[PBEsol] (1 0 0) Ce₂Fe₂O₃S₂ surface (I4/mmm), 5.8 Å thick film: density of states within about 0.2 eV of the Fermi level = 1.358 states/eV per atom, spin polarisation near the Fermi level = -91.72 %, largest spin moment on one atom = 2.852 μB
[r2SCAN] Co₂BiO₆ (P3̄1m): density of states within about 0.2 eV of the Fermi level = 0.528 states/eV per atom, spin polarisation near the Fermi level = -72.40 %, largest spin moment on one atom = 0.450 μB
[optB88-vdW] Sc2MnRh3 (Cmmm): density of states within about 0.2 eV of the Fermi level = 0.345 states/eV per atom, spin polarisation near the Fermi level = 27.89 %, largest spin moment on one atom = 3.658 μB
[r2SCAN] Y3Rh2Au3 (P-62m), (10-10) surface, 12.3 Å film: density of states within about 0.2 eV of the Fermi level = 0.439 states/eV per atom
[r2SCAN+SOC] YScRhPt (P4mm), (110) surface, 4.7 Å film (remark: doubtful): density of states within about 0.2 eV of the Fermi level = 0.688 states/eV per atom
[SOGGA] TiIn, (001) film, ~10 Å thick ({10-10} of the parent hexagonal lattice), outermost In replaced by Au: density of states within about 0.2 eV of the Fermi level = 1.133 states/eV per atom, spin polarisation near the Fermi level = 15.25 %, largest spin moment on one atom = 0.930 μB
[HSE06+D3(BJ)] TiSe₂ (P6₃/mmc), sheet, 2-layer-thick film: density of states within about 0.2 eV of the Fermi level = 0.181 states/eV per atom
[r2SCAN+SOC] MgCu₂In (Fm3̄m): density of states within about 0.2 eV of the Fermi level = 0.204 states/eV per atom, mean Fermi velocity = 13.00 10⁵ m/s
[HSEsol] (0 1 0) Sr₂Ag₂Ge surface (C2/c), 8.9 Å thick film: density of states within about 0.2 eV of the Fermi level = 0.359 states/eV per atom
[LDA] CaPd4In2, (100) film, about 12 Å thick (on the ordered crystal's own axes): density of states within about 0.2 eV of the Fermi level = 0.419 states/eV per atom
[PBEsol] (0 1 0) V₂Se₃ surface (P2₁/m), 9.8 Å thick film: density of states within about 0.2 eV of the Fermi level = 0.631 states/eV per atom
[PBEsol] (1 0 0) La₃Mn₂N₅ surface (Immm), 7.2 Å thick film (remark: not the ground state): density of states within about 0.2 eV of the Fermi level = 0.390 states/eV per atom, spin polarisation near the Fermi level = 14.28 %, largest spin moment on one atom = 2.286 μB
[r2SCAN] Ni₂Si (P4/nmm): density of states within about 0.2 eV of the Fermi level = 0.205 states/eV per atom
[PBEsol] (112̄0) Sc₂SiS surface (R3̄m), 5.5 Å thick film: density of states within about 0.2 eV of the Fermi level = 0.990 states/eV per atom
[HSEsol] (1 1 0) Sc₄AgZn surface (P4/mmm), 6.9 Å thick film: density of states within about 0.2 eV of the Fermi level = 0.788 states/eV per atom
[LDA] (1 0 0) CoPdP surface (P4/nmm), 5.3 Å thick film: density of states within about 0.2 eV of the Fermi level = 0.566 states/eV per atom